First-principles data

The reaction Hf(NMe2)4 → C8H23HfN4* + H* (by C-H scission; Hf(NMe2)4 = tetrakis(dimethylamido)hafnium) at a full inhibitor layer of butylphosphonic acid (bound by BuPO3H2 → PC4H10O3* + ½ H2; 5.7 per nm²) on Ru (0001), bare (lateral cell area: 1.57 nm²) was studied in r²SCAN+rVV10 (remark: not checked against measurements; a surface atom is drawn up, over an unknown barrier; from a constrained structure, not a true saddle; its electronic state is in doubt; the reference layer relaxed to a lower form), where its transition-state energy (relative to the separated reactants) equals 8.15 eV, its activation barrier (from the adsorbed state) equals 8.83 eV and its shift of the transition-state energy by the inhibitor (inhibited less uninhibited surface, each at its best site) equals 11.73 eV.
Within HSE06-D3(BJ)//r²SCAN+rVV10, the reaction O-H* + HfCpCl3 → O-HfCl3* + CpH (HfCpCl3 = trichloro(cyclopentadienyl)hafnium) at a full inhibitor layer of bis(dimethylamino)dimethylsilane (bound by SiMe2(NMe2)2 + H* → SiC4H12N* + C2H7N; 2.1 per nm²), less one molecule per cell, on amorphous SiO2 with 4.1 OH/nm² (lateral cell area: 1.45 nm²) (remark: not checked against measurements; one patch of a glass that a learned potential made; the reference layer relaxed to a lower form; the slab has a lower form) is found to have a transition-state energy (relative to the separated reactants) of 0.78 eV, an activation barrier (from the adsorbed state) of 1.63 eV, a shift of the transition-state energy by the inhibitor (inhibited less uninhibited surface, each at its best site) of 0.77 eV, a reaction energy (from the separated reactants to the adsorbed products) of 0.06 eV and a reaction energy (from the separated reactants to the separated products) of -0.05 eV.
The reaction Hf(NMe2)4 → Hf(NMe2)3* + NMe2* (Hf(NMe2)4 = tetrakis(dimethylamido)hafnium) at a full inhibitor layer of 1-hexyne (bound by BuCCH → C6H9* + ½ H2; 5.4 per nm²), less one molecule per cell, on W (110), bare (lateral cell area: 1.48 nm²) was studied in optB88-vdW//r²SCAN+rVV10 (remark: not checked against measurements; from a constrained structure, not a true saddle), where its transition-state energy (relative to the separated reactants) equals 3.94 eV, its activation barrier (from the adsorbed state) equals 4.70 eV and its shift of the transition-state energy by the inhibitor (inhibited less uninhibited surface, each at its best site) equals 6.90 eV.
The reaction O-H* + Hf(NMe2)4 → O-Hf(NMe2)3* + HNMe2 (Hf(NMe2)4 = tetrakis(dimethylamido)hafnium) at a full inhibitor layer of butylphosphonic acid (bound by BuPO3H2 + OH* → PC4H10O3* + H2O; 3.3 per nm²) on amorphous HfO2 with 6.7 OH/nm² (lateral cell area: 1.19 nm²) was studied in r²SCAN+rVV10 (remark: not checked against measurements; from a constrained structure, not a true saddle; one patch of a glass that a learned potential made), where its transition-state energy (relative to the separated reactants) equals 1.36 eV, its activation barrier (from the adsorbed state) equals 2.15 eV and its shift of the transition-state energy by the inhibitor (inhibited less uninhibited surface, each at its best site) equals 3.42 eV.
Within optB88-vdW//r²SCAN+rVV10, the reaction RuCp2 → C10H9Ru* + H* (by C-H scission, with the H going to the surface's N; RuCp2 = bis(cyclopentadienyl)ruthenium) at a full inhibitor layer of bis(dimethylamino)dimethylsilane (bound by SiMe2(NMe2)2 → SiC4H12N* + C2H6N*; 1.1 per nm²), less one molecule per cell, on clean TiN (100) facet (lateral cell area: 1.78 nm²) (remark: not checked against measurements) is found to have a transition-state energy (relative to the separated reactants) of 0.14 eV, an activation barrier (from the adsorbed state) of 1.02 eV, a shift of the transition-state energy by the inhibitor (inhibited less uninhibited surface, each at its best site) of -0.17 eV and a reaction energy (from the separated reactants to the adsorbed products) of -0.16 eV.
Within rev-vdW-DF2//r²SCAN+rVV10, the reaction O-H* + Ru(EtCp)2 → O-Ru(EtCp)* + EtCpH (Ru(EtCp)2 = bis(ethylcyclopentadienyl)ruthenium) at a full inhibitor layer of (dimethylamino)trimethylsilane (bound by SiMe3(NMe2) + H* → SiC3H9* + C2H7N; 2.0 per nm²) on β-Si3N4(0001) slab carrying 6.0 OH and 6.0 NH surface groups per nm² (lateral cell area: 1.50 nm²) (remark: not checked against measurements; an unconfirmed saddle; the slab has a lower form) is found to have a transition-state energy (relative to the separated reactants) of 2.89 eV, an activation barrier (from the adsorbed state) of 3.45 eV and a shift of the transition-state energy by the inhibitor (inhibited less uninhibited surface, each at its best site) of 2.04 eV.
Within PBE0-D3(BJ) on r²SCAN+rVV10 geometries, the reaction B-O + H2O → B-OH + H-O of one molecule with one B-O bond in Si28B6P4O75 model of BPSG with three B and two P for every 14 Si (averaged over 3 representative bonds) (remark: barely checked against measurements; the glass is a bond-switching model; probably about 0.2 eV too low, to judge by coupled cluster on molecules) is found to have a transition-state energy (relative to the free gas and the empty glass) of 0.88 eV and an activation barrier (from the molecule's lowest state beside the bond) of 1.32 eV.
Within HSE06-D3(BJ)//r²SCAN+rVV10, the reaction O-H* + Ru(EtCp)2 → O-Ru(EtCp)* + EtCpH (Ru(EtCp)2 = bis(ethylcyclopentadienyl)ruthenium) at a full inhibitor layer of (dimethylamino)trimethylsilane (bound by SiMe3(NMe2) + H* → SiC3H9* + C2H7N; 2.7 per nm²) on amorphous Al2O3 with 7.2 OH per nm² (1.11 nm² cell) (remark: not checked against measurements; a higher saddle may lie on the way; from a constrained structure, not a true saddle; one patch of a glass that a learned potential made; the slab has a lower form) is found to have a transition-state energy (relative to the separated reactants) of 3.03 eV, an activation barrier (from the adsorbed state) of 3.89 eV and a shift of the transition-state energy by the inhibitor (inhibited less uninhibited surface, each at its best site) of 2.08 eV.
The reaction O-H* + MoCl5 → O-MoCl4* + HCl on hydroxylated (-111) surface of monoclinic ZrO2, with 4.5 bridging OH groups per nm² (lateral cell area: 1.33 nm²) was studied in r²SCAN+rVV10 (remark: this method missed its lab check on barriers; a lower path may exist), where its transition-state energy (relative to the separated reactants) equals -2.09 eV.
Within rev-vdW-DF2//r²SCAN+rVV10, the reaction Hf(NO3)4 → HfN4O12* (with its ring open) at a full inhibitor layer of aniline (bound by aniline → C6H6N* + ½ H2; 5.4 per nm²) on Cu (111), bare (lateral cell area: 1.48 nm²) (remark: not checked against measurements; a surface atom is drawn up, over an unknown barrier; an unconfirmed saddle; its electronic state is in doubt) is found to have a transition-state energy (relative to the separated reactants) of 0.98 eV and an activation barrier (from the adsorbed state) of 1.44 eV.
The reaction Si-C + HF → Si-F + H-C of one molecule with one Si-C bond in hydrogenated amorphous silicon carbonitride (a-SiCN:H, 39 at.% H, Si36N22C28H54 cell) (lowest located in a site search for this bond type) was studied in rev-vdW-DF2 on r²SCAN+rVV10 geometries (remark: barely checked against measurements; the glass is a bond-switching model; probably about 0.2 eV too low, to judge by coupled cluster on molecules), where its transition-state energy (relative to the free gas and the empty glass) equals 0.23 eV.
Within optB88-vdW//r²SCAN+rVV10, the reaction [C4H7O]* + Mo(PhEt)2 → [C4H7O]Mo(PhEt)* + PhEt (Mo(PhEt)2 = bis(ethylbenzene)molybdenum) at a full inhibitor layer of butanal (bound by butanal → C4H7O* + ½ H2; 5.9 per nm²) on Mo (110), bare (lateral cell area: 1.54 nm²) (remark: not checked against measurements; a higher saddle may lie on the way; from a constrained structure, not a true saddle; the true top may be higher) is found to have a transition-state energy (relative to the separated reactants) of 2.33 eV and an activation barrier (from the adsorbed state) of 3.21 eV.